Simulation summary

[vdW-DF-cx] monoclinic C3HfMoTa (C2): electronic density of states near the Fermi level (within about 0.4 eV) = 0.388 states/eV per atom
[GGA-PBEsol] orthorhombic LaNaO6Zr2 (Imm2), +2.4% equibiaxial strain in (001) (remark: without LO-TO splitting): maximum zone-center phonon frequency (no LO-TO splitting) = 758 cm-1
[GGA-PBE] cubic K4S4Sn (P-43m), +0.75% equibiaxial strain in (001): crystallographic density Dx = 2.329 g/cc, average nearest-neighbour interatomic distance = 2.797 Å, shortest center-to-vertex distance in the Sn coordination polyhedron = 2.435 Å, longest Sn–neighbour distance in the first coordination sphere = 2.435 Å, out-of-plane strain ε⊥ for the (001) orientation = -0.485 %
[PBE+D3(BJ)] Sn2S3Se (P3m1): volume = 23.3 Å^3/atom
[PET-OMat-S (machine-learned potential)] IrCoSi4 (R-3m): Hill shear modulus = 46.31 GPa, isotropic Young's modulus in the Voigt–Reuss–Hill (VRH) scheme = 127.2 GPa, C11 = 223.8 GPa, C12 = 110.5 GPa, C13 = 158.7 GPa, C33 = 214.5 GPa
[PET-OMat-S+D3(BJ) (machine-learned potential)] tetragonal HfO8Si2Zr (I-4m2): volume = 10.9 Å^3/atom
[SCAN] rhombohedral C5Ti8 (R-3m) (remark: doubtful: the average over energy may be far from the value at the Fermi level itself, and can even change the other way): electronic density of states near the Fermi level (within about 0.4 eV) = 0.458 states/eV per atom
[r²SCAN] monoclinic O4TiV (P21/m) (remark: doubtful: it includes the strain energy of another functional's geometry): formation enthalpy = -2.95 eV per atom